Formula & Space group & Case & Method & Remark & Result \\
\hline
MgCu2O4 (magnesium copper oxide) & Imma, orthorhombic & neutral vacancy on the Mg sublattice, periodic cell with 28 atoms & PBEsol & - & DOS within ~0.4 eV of EF 0.748 states/eV per atom; electron spin polarization in an energy window around EF -19.42 %; net spin magnetisation per cell 4.559 μ_B; max. atomic spin moment ms 0.443 μ_B \\
Nb-Pt compound Nb4Pt & Fmmm, orthorhombic & neutral Pt antisite on the Nb site (next to 10 Nb and 4 Pt), periodic cell with 35 atoms & r2SCAN & - & mean outward relaxation of the nearest neighbours around the defect -0.003 Å; greatest distance moved by any host atom 0.085 Å \\
Ti2Ir3Rh3 & P-6m2 & neutral Ti vacancy (site 1 of 2), 24-atom cell, from the pure elements & HSE06 & doubtful: it includes the strain energy of another functional's geometry & defect formation enthalpy ΔHf 5.18 eV \\
A15 Cr3Ir & - & Ti replacing Ir, 1-in-8 replacement & HSE06 & - & DOS within ~0.4 eV of EF 0.856 states/eV per atom \\
NiAs-type baria & P6_3/mmc, hexagonal & Ca replacing Ba, 1-in-18 replacement & r2SCAN & - & energy of substitution -0.08 eV \\
arsenopyrite-type FeAsSe (010) surface & - & d_slab = 11.6 Å & HISS & - & E_vac − E_VBM 5.03 eV \\
Ca-Pt-Ga compound CaPt2Ga2 & P4/nmm, tetragonal & - & r2SCAN+SOC & - & DOS within ~0.4 eV of EF 0.398 states/eV per atom \\
Fe2NiZnN (iron nickel zinc nitride) & P4/mmm, tetragonal & Mn replacing Ni, doped with 16.7% manganese & r2SCAN+rVV10 & - & DOS within ~0.4 eV of EF 0.492 states/eV per atom; electron spin polarization in an energy window around EF -57.67 %; net spin magnetisation per cell 33.46 μ_B; max. atomic spin moment ms 3.183 μ_B \\
BiSb2Te4 & R-3m & neutral Bi vacancy, 28-atom cell & rev-vdW-DF2 & - & DOS within ~0.4 eV of EF 0.236 states/eV per atom \\
Nb4C5 (niobium carbide) & I4/m, tetragonal & - & PBEsol & - & atomic volume 11.9 Å3/atom \\
W-Cu-Al compound WCu4Al3 & P4/mmm, tetragonal & (110) slab, d_slab = 7.8 Å & r2SCAN & - & surface energy 1.38 J/m² \\
As1 Ga3 In1 Sb3 & Cm, monoclinic & neutral vacancy on the Sb sublattice (next to 5 Ga and 2 Sb), periodic cell with 32 atoms & HSE06 & - & DOS within ~0.4 eV of EF 0.330 states/eV per atom \\
Br2 Cl4 Cs2 Te1 (100) surface & I4/mmm, tetragonal & d_slab = 3.8 Å & r2SCAN & - & E_vac − E_VBM 6.50 eV \\
Fe2Co2Ge (iron cobalt germanide) & R-3m, rhombohedral & (0001) slab, d_slab = 4.1 Å & r2SCAN & - & magnetization M 1.81 μ_B/atom \\
Mn2AuN (manganese gold nitride) & R-3m, rhombohedral & (11-20) slab, d_slab = 8.6 Å & r2SCAN & - & E_vac − EF 4.31 eV \\
Ra2SrPtO6 (radium strontium platinum oxide) & Fm-3m, cubic & (110) slab, d_slab = 9.1 Å & HSE06 & doubtful: it includes the strain energy of another functional's geometry & surface energy 0.72 J/m² \\